First-principles data

Formula & Method & Distance to the nearest Mg atom (at its lowest site) [Å] & Height above the clean surface's outermost atom (at its lowest site) [Å] & Magnitude of its Hirshfeld spin moment (at its lowest site) [μB] & Energy in the hcp hollow less that in the fcc hollow [eV] \\
\hline
one adsorbed Cl atom on an Mg(0001) substrate & r²SCAN+rVV10 & 2.53 & 1.60 & 0.00 & -0.062 \\